tetragonal Mn₃O₂Sb₂Sr₂ (space group I4/mmm, No. 139)
functional: r2SCAN
phonon free energy at 50 K: 32 meV per atom
phonon free energy at 100 K: 28 meV per atom
phonon free energy at 200 K: 9 meV per atom
phonon free energy at 298 K: -21 meV per atom
phonon free energy at 600 K: -155 meV per atom
phonon free energy at 1000 K: -392 meV per atom